First-principles data

[B3LYP-D4/C-PCM] fourth transition state in the aqueous cleavage of the Si-O bond of Si(CH2CH2CF3)(OH)2-OSiH3 (a cluster model of a low-k film or a silane's monolayer) by HF with H3O⁺, 3 further explicit waters, etchant at 1 mol/L, its parts already together, associative path; at this point: Si-O breaks: Si-O distance (bond to the leaving group) = 2.214 Å, magnitude of the imaginary frequency = 72 cm-1
[B3LYP-D4/C-PCM] TS1 (Si(OH)F2-OSiH3 + H3PO4, Si–O cleavage, SiO2 cluster model, aq.), 1 further explicit water, etchant at 1 mol/L, associative path; at this point: Si-O forms: Si-O distance (bond to the leaving group) = 1.607 Å, magnitude of the imaginary frequency = 151 cm-1, Si-O distance (forming bond) = 2.290 Å, angle between the forming bond and the bond to the leaving group = 81 degrees
[B3LYP-D4/C-PCM] first intermediate in the aqueous cleavage of the Si-O bond of Si(OH)2-O in the ring Si(OH)2O(SiH2O)3 (a cluster model of SiO2) by two HF, 3 further explicit waters, etchant at 1 mol/L, its parts already together, associative path; at this point: adduct: Si-O distance (bond to the leaving group) = 1.779 Å, Si-F distance (new bond) = 1.731 Å, angle between the new bond and the bond to the leaving group = 177 degrees
[B3LYP-D4/C-PCM] fourth intermediate in the aqueous cleavage of the Si-O bond of SiF3-OAl(OH)3⁻ (a cluster model of a silicate of Al) by HF with H3O⁺, 3 further explicit waters, etchant at 1 mol/L, its parts already together, associative path; at this point: adduct: Si-O distance (bond to the leaving group) = 1.839 Å
[B3LYP-D4/C-PCM] first transition state in the aqueous cleavage of the Si-O bond of Si(CH3)(OH)2-OSi(OH)3 (a cluster model of a low-k organosilicate) by HF with H3PO4, 3 further explicit waters, etchant at 1 mol/L, its parts already together, associative path; at this point: Si-F forms and H transfer: Si-O distance (bond to the leaving group) = 1.694 Å, magnitude of the imaginary frequency = 180 cm-1, Si-F distance (forming bond) = 2.134 Å, angle between the forming bond and the bond to the leaving group = 172 degrees
[B3LYP-D4/C-PCM] third transition state in the aqueous cleavage of the Si-O bond of SiF3-OAl(OH)3⁻ (a cluster model of a silicate of Al) by acid hydrolysis with H3O⁺, 3 further explicit waters, etchant at 1 mol/L, associative path; at this point: Si-O breaks: Si-O distance (bond to the leaving group) = 2.829 Å, magnitude of the imaginary frequency = 35 cm-1
[ωB97X-D3(BJ)] an intermediate of the gas-phase ligand exchange Ta(CH3O)5 + SiH3N(CH3)2 → Ta(N(CH3)2)(CH3O)4 + SiH3OCH3, singlet, with both the old and the new bonds: Si-O distance (bond that the reaction forms) = 1.98 Å, Si-O Mayer bond order (bond that the reaction forms) = 0.46
[ωB97X-D3(BJ)] transition state of the gas-phase silylation Cu(dmap)2 + Si2H6 → Cu(SiH3)(dmap) + SiH3OCH(CH2N(CH3)2)(CH3), doublet path; dmap: 1-dimethylamino-2-propoxide: Si-O distance (forming bond) = 1.85 Å, Si-O Mayer bond order (forming bond) = 0.60
[B3LYP-D4/C-PCM] intermediate in the aqueous cleavage of the Si-O bond of Si(OH)3-OH by OH⁻ with N(CH3)4⁺, 3 further explicit waters, etchant at 1 mol/L, its parts already together, associative path; at this point: adduct: Si-O distance (bond to the leaving group) = 1.773 Å
[B3LYP-D4/C-PCM] first transition state in the aqueous cleavage of the Si-O bond of Si(OH)2-O in the ring Si(OH)2O(SiH2O) (a cluster model of strained SiO2) by F⁻ with NH4⁺, 3 further explicit waters, etchant at 1 mol/L, its parts already together, associative path; at this point: Si-F forms: Si-O distance (bond to the leaving group) = 1.690 Å, magnitude of the imaginary frequency = 117 cm-1, Si-F distance (forming bond) = 2.486 Å, angle between the forming bond and the bond to the leaving group = 79 degrees
[B3LYP-D4/C-PCM] first intermediate in the aqueous cleavage of the Si-O bond of Si(NH2)2(OH)-OSiH3 (a cluster model of silicon oxynitride) by H3PO4 with H3O⁺, 3 further explicit waters, etchant at 1 mol/L, its parts already together, associative path; at this point: adduct: Si-O distance (bond to the leaving group) = 1.648 Å
[B3LYP-D4/C-PCM] third intermediate in the aqueous cleavage of the Si-O bond of Si(CH3)(OH)2-OSi(OH)3 (a cluster model of a low-k organosilicate) by HF2⁻ with NH4⁺, 3 further explicit waters, etchant at 1 mol/L, its parts already together, associative path; at this point: adduct: Si-O distance (bond to the leaving group) = 2.007 Å, Si-F distance (new bond) = 1.704 Å, angle between the new bond and the bond to the leaving group = 174 degrees
[B3LYP-D4/C-PCM] the fifth intermediate in the aqueous cleavage of the Si-O bond of Si(OSiH3)F2-OSiH3 (a cluster model of SiO2) by acid hydrolysis with H3O⁺, 1 further explicit water, etchant at 1 mol/L, associative path; at this point: adduct: Si-O distance (bond to the leaving group) = 1.943 Å
[B3LYP-D4/C-PCM] first intermediate in the aqueous cleavage of the Si-O bond of Si(OSiH3)3-OH (a cluster model of SiO2) by water (helped by F⁻), 3 further explicit waters, etchant at 1 mol/L, associative path; at this point: adduct: Si-O distance (bond to the leaving group) = 1.684 Å
[B3LYP-D4/C-PCM] first transition structure for hydrolytic scission of the Si-O bond of SiF3-OSi(OH)3, a molecular model of SiO2, in water, 2 further explicit waters, in pure water, associative path; at this point: Si-O forms: Si-O distance (bond to the leaving group) = 1.593 Å, magnitude of the imaginary frequency = 153 cm-1, Si-O distance (forming bond) = 2.195 Å, angle between the forming bond and the bond to the leaving group = 85 degrees
[B3LYP-D4/C-PCM] second intermediate in the aqueous cleavage of the Si-O bond of SiF3-OSn(OH)3 (a cluster model of a silicate of Sn) by acid hydrolysis with H3O⁺, 3 further explicit waters, etchant at 1 mol/L, associative path; at this point: adduct: Si-O distance (bond to the leaving group) = 1.807 Å